DFT results

Tl2SnF6 in Fm-3m
functional: r2SCAN+U
E_f: -2.4 eV atom⁻¹

Y5Ni2Te2 in Cmcm
functional: PBE
E_f: -0.8 eV atom⁻¹